{"formula": "SnGe2C", "sg": "No. 187", "case": "neutral Vac(Sn), 32-atom cell", "xc": "r2SCAN meta-GGA", "remark": "doubtful: the moment doesn't fit the electron count, so bands are partly filled on this k-mesh", "theoretical HOMO-LUMO energy gap ΔEHL [eV]": 0.000}
{"formula": "(10-10) Cu4Ti3Si2 surface", "sg": "No. 189", "case": "20.9 Å film", "xc": "GGA-PBEsol", "electron work function [eV]": 3.73}
{"formula": "SnSrS2", "sg": "No. 31", "xc": "HSE06 hybrid DFT", "theoretical min. direct gap [eV]": 0.948}
{"formula": "(11-20) Zn2MgSrGe2 surface", "sg": "No. 164", "case": "6.4 Å film", "xc": "HSE06 hybrid DFT", "remark": "doubtful: it includes the strain energy of another functional's geometry", "E_surf [J m⁻²]": 0.78}
{"formula": "InPt2Ti2Sb", "sg": "No. 122", "xc": "GGA-PBEsol", "E_f [eV/atom]": -0.77}
{"formula": "Sr2Ba2N2FBr", "sg": "No. 10", "xc": "r2SCAN meta-GGA", "E_f [eV/atom]": -1.77}
{"formula": "(101) NiRb2Br4Cl2 surface", "sg": "No. 139", "case": "17.3 Å film", "xc": "HSE06 hybrid DFT", "theoretical min. direct gap [eV]": 1.172}
{"formula": "TiVNi2Si4", "sg": "I4/mmm", "xc": "MACE-MPA-0 (machine-learned potential)", "VRH shear modulus G [GPa]": 64.47, "VRH-averaged elastic modulus E [GPa]": 172.4, "elastic stiffness constant C11 [GPa]": 304.6, "elastic stiffness constant C12 [GPa]": 83.45, "elastic stiffness constant C13 [GPa]": 144.7, "elastic stiffness constant C33 [GPa]": 235.8}
{"formula": "AgZn3InS5", "sg": "P1", "case": "Bi substituting for S (site 2 of 10), 1 in 20", "xc": "DFT-LDA", "remark": "doubtful: it includes the strain energy of another functional's geometry", "substitution energy [eV]": 3.78}
{"formula": "(100) Rh2ThB2C surface", "sg": "No. 139", "case": "3.8 Å film", "xc": "r2SCAN meta-GGA", "E_surf [J m⁻²]": 2.14}
{"formula": "HfTaSe", "sg": "P4/nmm", "case": "neutral Hf vacancy, 24-atom cell, from the pure elements", "xc": "rVV10", "E_form [eV]": 2.43}
{"formula": "L12 Ir3V", "xc": "GGA-PBEsol", "electronic density of states near the Fermi level (within about 0.4 eV) [states/eV per atom]": 0.668}
{"formula": "Mo2NbTa4C7", "sg": "No. 8", "case": "Mn(Mo) (site 1 of 2), 1 in 6", "xc": "GGA-PBEsol", "substitution energy [eV]": 0.74}
{"formula": "(010) CdPb2S2Se surface", "sg": "No. 1", "case": "4.2 Å film", "xc": "r²SCAN+rVV10", "E_surf [J m⁻²]": 0.33}
{"formula": "Ca3CoRhO6", "sg": "R-3c", "case": "neutral Co vacancy, 44-atom cell, from the pure elements", "xc": "GGA-PBEsol", "remark": "doubtful: the run may have ended in a false, metastable or unconverged electronic or spin state", "E_form [eV]": 1.25}
{"formula": "(001) LaSr2F8 surface", "sg": "No. 71", "case": "12.1 Å film", "xc": "GGA-PBEsol", "electronic density of states near the Fermi level (within about 0.2 eV) [states/eV per atom]": 0.630}
{"formula": "GaInPSb", "sg": "No. 156", "xc": "DFT-LDA", "electronic density of states near the Fermi level (within about 0.4 eV) [states/eV per atom]": 0.192}
{"formula": "Sr3ScFe2O9", "sg": "P-3m1", "case": "La substituting for Sr (site 2 of 2), 1 in 9", "xc": "HSE06 hybrid DFT", "remark": "doubtful: it includes the strain energy of another functional's geometry", "substitution energy [eV]": -3.69}
{"formula": "Ni2ZrSi2", "sg": "No. 139", "case": "Sn(Ni), 1 in 10", "xc": "DFT-LDA", "electronic density of states near the Fermi level (within about 0.4 eV) [states/eV per atom]": 0.458}
{"formula": "Pd2Ni2ZrHf2As4", "sg": "No. 42", "xc": "HSE06 hybrid DFT", "Pd–neighbour distance averaged over the 7 closest atoms [angstrom]": 2.607}
{"formula": "Sr5AgO6", "sg": "C2/m", "case": "(010) surface, 5.3 Å film", "xc": "HSE06 hybrid DFT", "theoretical band gap [eV]": 0.00}
{"formula": "(110) GaPdLa2 surface", "sg": "No. 123", "case": "5.1 Å film", "xc": "r²SCAN+SOC", "E_surf [J m⁻²]": 0.79}
{"formula": "InSb", "sg": "P3m1", "case": "Pd substituting for In, 1 in 18", "xc": "GGA-PBEsol", "remark": "doubtful: it includes the strain energy of another functional's geometry", "substitution energy [eV]": 1.04}
{"formula": "MnIr5", "case": "(010) film, about 11 Å thick", "xc": "DFT-LDA", "magnetic moment per atom [μ_B/atom]": 0.26}
{"formula": "Rh2MoTi3", "sg": "No. 123", "xc": "vdW-DF3-opt1", "remark": "doubtful: it includes the strain energy of another functional's geometry", "E_f [eV/atom]": -0.63}
{"formula": "CdPbBr2I2", "sg": "No. 12", "xc": "PBEsol+D3(BJ)", "harmonic average of the effective mass of holes over crystal directions [mₑ]": 0.822}
{"formula": "B-Ta2O5", "case": "Na(Ta), 1 in 8", "xc": "vdW-DF2", "remark": "doubtful", "theoretical maximum gap around the Fermi energy [eV]": 1.900, "experiment": "Ta2O5 (phase not stated): band gap = 4.0 eV (n-type)"}
{"formula": "NiIrSr2", "sg": "No. 160", "case": "Ru(Ir), 1 in 7", "xc": "GGA-PBEsol", "electronic density of states near the Fermi level (within about 0.4 eV) [states/eV per atom]": 1.134, "spin polarization near the Fermi level [%]": -10.69, "total spin magnetic moment of the cell [μB]": 2.242, "highest spin moment of any atom [μB]": 0.651}
{"formula": "(010) CoZrSi surface", "sg": "No. 62", "case": "7.6 Å film", "xc": "GGA-PBEsol", "E_surf [J m⁻²]": 2.68}
{"formula": "(11-20) Al2Cu3Ag surface", "sg": "No. 156", "case": "8.2 Å film", "xc": "EAM (force field)", "E_surf [J m⁻²]": 1.37}
{"formula": "TiMnCoGe", "sg": "F-43m", "case": "(110) surface, 6.1 Å film", "xc": "optPBE-vdW", "magnetic moment per atom [μ_B/atom]": 0.44}
{"formula": "ZnSnGe2O6", "sg": "No. 15", "xc": "MACE-MPA-0 (machine-learned potential)", "cell volume per atom [Å³ per atom]": 15.4}